At the r2SCAN+rVV10 level, C2H4 adsorbed on Ru(0001), with a quarter layer of O in hcp hollows (2×2) (coverage 0.99 per nm², intact) shows an adsorbate net charge from Bader analysis of -0.07 e and a ΔΦ of -0.42 eV.